compound & symmetry & case & method & remark & result \\
\hline
Cd4MgSe2Te3 & Cm, No. 8 & neutral Cd monovacancy (V_{Cd}) (next to 4 Te), simulation box of 30 atoms & TASK & doubtful: the moment doesn't fit the electron count, so bands are partly filled on this k-mesh & net spin magnetic moment per cell 0.759 μB; largest atomic spin magnetic moment 0.109 μB \\
η2-CuAl & C2/m, No. 12 & - & r²SCAN & - & near-Fermi-level density of states (DOS, window half-width ≈ 0.4 eV) 0.201 states/eV per atom \\
Tl3AsSeS2 & Cm, No. 8 & - & PET-OMAD-S (machine-learned potential) & - & cell volume per atom 26.5 Å³/atom \\
trinickel silicide & Pm-3m, No. 221 & - & r²SCAN+SOC & - & near-Fermi-level density of states (DOS, window half-width ≈ 0.4 eV) 0.598 states/eV per atom \\
PdNiCu & I4mm & neutral Cu-on-Ni antisite, 27-atom cell, from the pure elements & r²SCAN & doubtful: it includes the strain energy of another functional's geometry & ΔE_f -0.31 eV \\
Al8Mn4La & C2/m, No. 12 & Ge substitutional on Al (Ge_{Al}) (10-fold site), substitution level 1/16 & BEEF-vdW & not the ground state & near-Fermi-level density of states (DOS, window half-width ≈ 0.4 eV) 0.641 states/eV per atom; electron spin polarization in an energy window around E_F -30.83 %; net spin magnetic moment per cell 18.58 μB; largest atomic spin magnetic moment 2.460 μB \\
silver metaborate & C2/c, No. 15 & - & GGA-PBEsol & - & static dielectric constant ε_0 7.2 \\
Rb4SSe & P4/mmm & Cl substituting for S, 12.5% Cl & ωB97X & doubtful & net spin magnetic moment per cell 1 μB \\
CaNiO3 & I4/mcm & (100) surface, 10.1 Å film & r²SCAN & - & surface formation energy 1.05 J/m^2 \\
double perovskite RuNiLa2O6 & - & Sb substitutional on Ni (Sb_{Ni}), substitution level 1/4 & r²SCAN+rVV10 & - & net spin magnetic moment per cell 11 μB; largest atomic spin magnetic moment 1.654 μB \\
SnCu2SrSb2 & P-3m1, No. 164 & Te substitutional on Sb (Te_{Sb}), substitution level 1/8 & PET-OMAD-S (machine-learned potential) & - & energy of substitution -0.44 eV \\
SnAgSiAs3 & P1, No. 1 & - & SG4 & doubtful: it includes the strain energy of another functional's geometry & E_f 0.05 eV atom⁻¹ \\
VMoReSe5Te & Cm, No. 8 & - & r²SCAN+D3(BJ) & - & E_f -0.58 eV atom⁻¹ \\
Au3Pd12Mn & P4/mmm, No. 123 & neutral Pd monovacancy (V_{Pd}) (site 2 of 5), simulation box of 32 atoms & GGA-PBEsol & - & near-Fermi-level density of states (DOS, window half-width ≈ 0.4 eV) 1.223 states/eV per atom; electron spin polarization in an energy window around E_F 3.79 %; largest atomic spin magnetic moment 3.916 μB \\
Ag2AuGeSe4 & I-4, No. 82 & Cd substitutional on Ag (Cd_{Ag}) (site 2 of 2), substitution level 1/8 & AM05 & - & near-Fermi-level density of states (DOS, window half-width ≈ 0.4 eV) 0.467 states/eV per atom \\
NiCuIn4 & - & (101) film, about 7 Å thick ({111} on the underlying cubic axes), with Au for the outermost In & GGA-PBEsol & - & computed bandgap 0.00 eV \\
CoRuSrO6 & P312, No. 149 & neutral Ru self-interstitial (Ru_{i}), 27-atom supercell, referenced to the pure elements & GGA-PBEsol & - & ΔE_f -0.99 eV \\
SiGe & P63mc, No. 186 & neutral Si monovacancy (V_{Si}) (site 2 of 3), supercell size: 36 atoms, chemical potential limit: Ge-rich & MACE-MPA-0 (machine-learned potential) & - & ΔE_f 2.72 eV \\
InLa4Te3 & I4/mmm, No. 139 & Pb substitutional on In (Pb_{In}), substitution level 1/4 & GGA-PBEsol & - & energy of substitution -0.58 eV \\
FeSi & - & (110) film, about 14 Å thick, with Mn for the outermost Fe & GGA-PBEsol & - & near-Fermi-level density of states (DOS, window half-width ≈ 0.2 eV) 0.480 states/eV per atom; electron spin polarization in an energy window around E_F -39.75 %; largest atomic spin magnetic moment 1.413 μB \\
Bi2S2Te & R-3m, No. 166 & ultrathin sheet, 1 monolayer & rVV10 & - & E_vac − E_VBM 6.30 eV \\
Mo2VNbSe6Te2 & Imm2, No. 44 & - & rev-vdW-DF2 & - & cell volume per atom 22.0 Å³/atom \\
Al6GaN3P4 & R3m, No. 160 & neutral Al monovacancy (V_{Al}) (site 5 of 6), simulation box of 42 atoms & r²SCAN & doubtful & net spin magnetic moment per cell 0.349 μB; largest atomic spin magnetic moment 0.056 μB \\
Sn3PbBa4O12 & Im-3m, No. 229 & Cr substitutional on Sn (Cr_{Sn}), substitution level 1/6 & r²SCAN & - & unit-cell parameter a 8.292 Å; doped-site bond distance d_avg, averaged over the 6 nearest neighbours 1.980 Å; ΔV_atom/V_atom -1.736 % \\